formula & symmetry & method & remark & result \\
\hline
BaAg$_6$O$_4$ & Pnna & r2SCAN meta-GGA & - & upper limit of the phonon spectrum 537 1/cm; highest zone-center longitudinal optical phonon frequency 537 1/cm; arithmetic mean of the phonon frequencies 198 1/cm; Debye temp. (from avg. phonon frequency) 380 K; width of the widest forbidden frequency range between phonon bands 72 1/cm; ZPVE 36.8 meV per atom \\
CaMn$_2$Bi$_2$ & P2$_1$/m & r2SCAN meta-GGA & may be too low, without LO-TO splitting & upper limit of the phonon spectrum 199 1/cm \\